ordered LiIn$_{0.5}$Al$_{0.5}$Se$_{2}$ (I$\bar{4}$2m) by PET-MAD-S 1.6 (machine-learned potential) → stiffness matrix element C44 20.00 GPa, Poisson's ratio (Voigt–Reuss–Hill average) 0.296, polycrystalline longitudinal sound velocity 3.926 km/s, v$_{t}$ (polycrystal) 2.113 km/s, Debye temperature Θ$_{D}$ from the average sound velocity 242.0 K
Cs2SnS2O8 (R-3m) by MACE-MPA-0 (machine-learned potential) → stiffness matrix element C44 9.04 GPa, Poisson's ratio (Voigt–Reuss–Hill average) 0.331, polycrystalline longitudinal sound velocity 2.998 km/s, v$_{t}$ (polycrystal) 1.507 km/s, Debye temperature Θ$_{D}$ from the average sound velocity 193.9 K
F$_{6}$GaRh (R$\bar{3}$) by PET-MAD-S 1.6+D3(BJ) (machine-learned potential) → stiffness matrix element C44 67.65 GPa, Poisson's ratio (Voigt–Reuss–Hill average) 0.210, polycrystalline longitudinal sound velocity 4.716 km/s, v$_{t}$ (polycrystal) 2.856 km/s, Debye temperature Θ$_{D}$ from the average sound velocity 417.7 K
Mg2YSbO6 (R-3) by SevenNet-l3i5 (machine-learned potential) → stiffness matrix element C44 64.62 GPa, Poisson's ratio (Voigt–Reuss–Hill average) 0.269, polycrystalline longitudinal sound velocity 7.126 km/s, v$_{t}$ (polycrystal) 4.005 km/s, Debye temperature Θ$_{D}$ from the average sound velocity 565.9 K
Al$_{6}$As$_{3}$PSb$_{2}$ (P3m1) by PET-OMat-S (machine-learned potential) → stiffness matrix element C44 27.41 GPa, Poisson's ratio (Voigt–Reuss–Hill average) 0.267, Vickers hardness (empirical model) 5.012 GPa, polycrystalline longitudinal sound velocity 5.362 km/s, v$_{t}$ (polycrystal) 3.022 km/s, Debye temperature Θ$_{D}$ from the average sound velocity 341.5 K
chalcopyrite BeGeP$_{2}$ by PET-OMAD-S (machine-learned potential) → stiffness matrix element C44 71.54 GPa, highest Γ-point phonon frequency of the simulation cell 611.9 1/cm, Poisson's ratio (Voigt–Reuss–Hill average) 0.226, polycrystalline longitudinal sound velocity 6.862 km/s, v$_{t}$ (polycrystal) 4.085 km/s, Debye temperature Θ$_{D}$ from the average sound velocity 521.0 K
Y3Si2 (P4/mbm) by PET-OMat-S (machine-learned potential) → stiffness matrix element C44 61.09 GPa, Poisson's ratio (Voigt–Reuss–Hill average) 0.262, polycrystalline longitudinal sound velocity 5.312 km/s, v$_{t}$ (polycrystal) 3.015 km/s, Debye temperature Θ$_{D}$ from the average sound velocity 347.3 K
AuIrTi$_{4}$ (P4/mmm) by PET-OMat-S (machine-learned potential) → stiffness matrix element C44 97.98 GPa, Poisson's ratio (Voigt–Reuss–Hill average) 0.317, polycrystalline longitudinal sound velocity 4.801 km/s, v$_{t}$ (polycrystal) 2.484 km/s, Debye temperature Θ$_{D}$ from the average sound velocity 325.8 K
CaAg2Te2 (P-3m1) by WC → stiffness matrix element C44 9.79 GPa
GaKO$_{2}$ (P6$_{3}$/mmc) by MACE-MPA-0 (machine-learned potential) → stiffness matrix element C44 45.04 GPa, Poisson's ratio (Voigt–Reuss–Hill average) 0.277, polycrystalline longitudinal sound velocity 6.096 km/s, v$_{t}$ (polycrystal) 3.383 km/s, Debye temperature Θ$_{D}$ from the average sound velocity 482.7 K
CsCl-type MgTl by PBEsol → stiffness matrix element C44 9.57 GPa, Poisson's ratio (Voigt–Reuss–Hill average) 0.436
SrPt2Ga3 (P6/mmm) by SevenNet-l3i5 (machine-learned potential) → stiffness matrix element C44 18.35 GPa, Poisson's ratio (Voigt–Reuss–Hill average) 0.399, polycrystalline longitudinal sound velocity 3.405 km/s, v$_{t}$ (polycrystal) 1.398 km/s, Debye temperature Θ$_{D}$ from the average sound velocity 174.4 K